DFT results

compound, space group, system, theory, calculated band gap [eV]
IrRhCoCu (112̄0) surface, P3m1, 4.0 Å film, PBEsol+DMFT, 0.00
PbMnBr₄, P2/m, "nanosheet, 2 layers", HSE06+D3, 3.85